{"compound": "triclinic Ba4Cu2Au", "space_group": "P1", "system": "P1 configuration", "method": "BEEF-vdW", "near-Fermi-level density of states (DOS, window half-width ≈ 0.4 eV) [states/eV per atom]": 0.829}
{"compound": "cubic NaPbTiBiO6", "space_group": "F-43m", "method": "rMS-RPBEl", "average volume per atom [Å³/atom]": 13.4}